First-principles data

orthorhombic Cu1 Ru4 Ta3 [Pmmm] (+1% uniaxial strain parallel to [001]) was studied in r²SCAN, where its largest Ta–ligand distance in the first coordination shell equals 3.216 Å and its average lateral strain equals -0.304 %.
Hf3Ta2N5 [C2/m] (+1.2% biaxial strain in the (001) plane) was studied in r²SCAN, where its largest Ta–ligand distance in the first coordination shell equals 2.350 Å and its strain perpendicular to the (001) plane equals -0.781 %.